AgCdInS3 (Cm) was studied in the study of doping limits (r2SCAN+rVV10, against HSE06's band edges), where its n-type doping limit below the conduction-band bottom equals 0.17 eV and its p-type doping limit above the valence-band top equals 0.35 eV. Within the study of doping limits (r2SCAN, against HSE06's band edges), MgGa2GeN4 (I-42m) is found to have a n-type doping limit below the conduction-band bottom of 0.78 eV, a p-type doping limit above the valence-band top of 1.72 eV and a higher doping limit of 1.72 eV.